Q: What does Boltzmann transport in two models of scattering (r²SCAN's bands fitted to HSE06's, with spin-orbit coupling) give for kochkarite (Bi4PbTe7) in P-3m1, no. 164 (temperature: 600, bands: hse06, doping: 20)?
A: The two-signed thermoelectric power at T = 600 K is 0.0 uV/K.

Q: What does Boltzmann transport in two models of scattering (r²SCAN's bands fitted to HSE06's, with spin-orbit coupling) give for rhombohedral Y2CSe in R-3m, no. 166 (temperature: 600, bands: hse06, doping: 19)?
A: The two-signed thermoelectric power at T = 600 K is 0.0 uV/K.

Task: estimate the Boltzmann transport in two models of scattering (r²SCAN's bands fitted to HSE06's, with spin-orbit coupling) result for rhombohedral ordered PbTe0.5S0.5 in R-3m, no. 166 (temperature: 600, bands: hse06, doping: 20).
Answer: two-signed thermoelectric power at T = 600 K 0.0 uV/K